* ZrHf2PbO7 in P21/m: r2SCAN meta-GGA crystallographic density Dx 7.986 g cm⁻³, mean nearest-neighbour (NN) spacing 2.037 Å, length of lattice vector a 7.028 Å, lattice parameter b 3.980 Å, lattice angle β of the conventional cell 98.06 °, mean interatomic distance between zirconium and its 6 nearest neighbouring atoms 2.122 Å